DFT results

According to r2SCAN on HSE06 geometries, Zn on Si's site in β-Si3N4 in P63/m (charge 0, spin 1, about Cs symmetry, nucleus: N with 2 Si at 1.74 to 1.75 Å and 1 Zn at 1.95 Å, with the most spin) (remark: in a test radical the isotropic part was over 25% off the all-electron value) has an isotropic ¹⁴N hyperfine coupling a of 23.1 MHz and an axial ¹⁴N hyperfine coupling b (A∥ = a + 2b) of 16.9 MHz.